DFT results

- Y6Pd5Au in Immm: r2SCAN shear modulus 33.0 GPa, Young's modulus 88.9 GPa, Poisson ratio 0.35, density 8.06 g/cm³, hydrostatic bulk modulus 96.6 GPa, universal anisotropy index 0.03
- 4Hb-tantalum disulphide: r²SCAN+rVV10 shear modulus 35.2 GPa, Young's modulus 86.3 GPa, Poisson ratio 0.22, density 7.01 g/cm³, hydrostatic bulk modulus 37.9 GPa, universal anisotropy index 4.7; vs lab value: TaS2 (2s, P63/mmc): density 6.93 g/cm³ (x-ray)